Calculated properties

## langasite-type Ca3Ga3Si2NbO14
r²SCAN+D3(BJ) results
calculated Eg: 4.21 eV

## EuLaZnIn (Imm2)
HSE06 results
calculated Eg: 0.00 eV